{"formula": "ZnTi6N4", "sg": "Cmcm", "case": "(130) surface", "xc": "r2SCAN meta-GGA", "surface energy [J/m2]": 1.75}
{"formula": "ZrW₄Al intermetallic", "sg": "P4/nmm, tetragonal", "case": "(001)-oriented surface", "xc": "r2SCAN meta-GGA", "surface energy [J/m2]": 1.15}
{"formula": "ZnGa2SnN4", "sg": "I-42m", "case": "(110) surface", "xc": "r2SCAN meta-GGA", "surface energy [J/m2]": 1.84}
{"formula": "ZrZnPb intermetallic", "sg": "P6₃/mmc, hexagonal", "case": "(101̄0)-oriented surface", "xc": "r2SCAN meta-GGA", "surface energy [J/m2]": 0.60}
{"formula": "Cu3TaSeS3", "sg": "R3m", "case": "(21-31) surface", "xc": "r2SCAN meta-GGA", "remark": "may be polar", "surface energy [J/m2]": 0.69}
{"formula": "lithium rhodium oxide (LiRh₂O₄)", "sg": "P2₁/c, monoclinic", "case": "(010)-oriented surface", "xc": "r2SCAN meta-GGA", "surface energy [J/m2]": 1.19}
{"formula": "scandium indium sulfide (Sc₂InS₄)", "sg": "Fd3̄m, cubic", "case": "(311)-oriented surface", "xc": "r2SCAN meta-GGA", "surface energy [J/m2]": 0.47}
{"formula": "NbV7S14", "sg": "P-3", "case": "(12-31) surface", "xc": "r2SCAN meta-GGA", "surface energy [J/m2]": 0.51}
{"formula": "MgPdBi intermetallic", "sg": "P6₃/mmc, hexagonal", "case": "(101̄1)-oriented surface, another cut", "xc": "r2SCAN+rVV10", "remark": "perhaps lowered by a distortion", "surface energy [J/m2]": 0.69}
{"formula": "Mg₅TeSe₃S (31̄0)", "sg": "P1, triclinic", "xc": "r2SCAN meta-GGA", "surface energy [J/m2]": 0.52}
{"formula": "zirconium oxide (Zr₁₂O₂₃)", "sg": "P1, triclinic", "case": "(001)-oriented surface", "xc": "r2SCAN meta-GGA", "surface energy [J/m2]": 1.33}
{"formula": "Co2MnGe", "sg": "Fm-3m", "case": "(210) surface", "xc": "r2SCAN meta-GGA", "surface energy [J/m2]": 2.22}
{"formula": "francium strontium fluoride (Fr₂SrF₄)", "sg": "Pbam, orthorhombic", "case": "(100)-oriented surface", "xc": "r2SCAN+rVV10", "surface energy [J/m2]": 0.39}
{"formula": "Re₃TcGa₂Al₂Si₄ (100)", "sg": "P4mm, tetragonal", "xc": "r2SCAN meta-GGA", "remark": "may be polar", "surface energy [J/m2]": 2.21}
{"formula": "Li2MgCl4", "sg": "Imma", "case": "(121) surface", "xc": "r2SCAN+rVV10", "surface energy [J/m2]": 0.41}
{"formula": "Lu2Hf3", "sg": "P21/m", "case": "(100) surface", "xc": "r2SCAN meta-GGA", "surface energy [J/m2]": 1.46}
{"formula": "KLa4AlTiTa4O20", "sg": "P-1", "case": "(001) surface", "xc": "r2SCAN meta-GGA", "surface energy [J/m2]": 0.14}
{"formula": "niobium osmium boride (Nb₂OsB₂)", "sg": "P4/mnc, tetragonal", "case": "(111)-oriented surface", "xc": "r2SCAN meta-GGA", "surface energy [J/m2]": 3.06}
{"formula": "K₂(NO₂)(NO₃)", "sg": "P2₁/m, monoclinic", "case": "(001)-oriented surface", "xc": "r2SCAN meta-GGA", "surface energy [J/m2]": 0.18}
{"formula": "silver iodide (AgI)", "sg": "P3̄m1, trigonal", "case": "(011̄2)-oriented surface", "xc": "r2SCAN+rVV10", "surface energy [J/m2]": 0.22}
{"formula": "zirconium copper germanide (ZrCuGe₂)", "sg": "P4/nmm, tetragonal", "case": "(101)-oriented surface", "xc": "r2SCAN meta-GGA", "surface energy [J/m2]": 1.66}
{"formula": "LiTa₃Ru₄ intermetallic", "sg": "I4/mmm, tetragonal", "case": "(213)-oriented surface", "xc": "r2SCAN meta-GGA", "surface energy [J/m2]": 2.98}
{"formula": "potassium manganese oxide (KMn₈O₁₆)", "sg": "P1, triclinic", "case": "(11̄0)-oriented surface", "xc": "r2SCAN+U", "remark": "may be polar", "surface energy [J/m2]": 0.80}
{"formula": "rutile SnO₂ (110)", "xc": "r2SCAN meta-GGA", "surface energy [J/m2]": 1.35}
{"formula": "Zn₈Ga₄TaSb₃N₁₆ (010)", "sg": "P1, triclinic", "xc": "r2SCAN meta-GGA", "surface energy [J/m2]": 1.34}
{"formula": "CaF2-type PtGa₂ (111)", "xc": "r2SCAN meta-GGA", "surface energy [J/m2]": 0.96}
{"formula": "barium strontium rhodium phosphide (Ba₂Sr₃Rh₉P₇)", "sg": "P6̄, hexagonal", "case": "(213̄0)-oriented surface", "xc": "r2SCAN meta-GGA", "surface energy [J/m2]": 0.90}
{"formula": "WHg7As7P6", "sg": "R3", "case": "(01-15) surface", "xc": "r2SCAN+rVV10", "remark": "perhaps lowered by a distortion", "surface energy [J/m2]": 0.32}
{"formula": "SnSe2", "sg": "P2/m", "case": "(101) surface", "xc": "r2SCAN+rVV10", "surface energy [J/m2]": 0.19}
{"formula": "potassium hafnium niobium nitride (KHf₄Nb₂N₉)", "sg": "P2/m, monoclinic", "case": "(211)-oriented surface", "xc": "r2SCAN meta-GGA", "surface energy [J/m2]": 1.01}
{"formula": "Cs-I (110)", "xc": "r2SCAN+rVV10", "surface energy [J/m2]": 0.09}
{"formula": "aluminum hafnium tantalum nitride (AlHfTaN₄)", "sg": "P4₁22, tetragonal", "case": "(111)-oriented surface", "xc": "r2SCAN meta-GGA", "surface energy [J/m2]": 1.87}